Simulation summary

Q: What does r2SCAN give for tetragonal Co1 Fe2 Mn1 [I4/mmm]?
A: The formation energy from the elements is 0.04 eV atom⁻¹.

Task: estimate the PBEsol, from the optical spectrum result for tetragonal Si1 Ti3 [P4<sub>2</sub>/n] (wavelength: 555, thickness: 10).
Answer: plasma frequency of the conduction electrons 1.48 eV

Q: What does HSE06 give for hexagonal Al3 C3 Tm1 [P6<sub>3</sub>/mmc] (remark: 4f levels left out)?
A: The calculated electronic band gap is 0.68 eV.

Q: What does r²SCAN+rVV10 give for the (001) surface of YPS [Pnma]?
A: The ionization potential (IP) is 5.72 eV.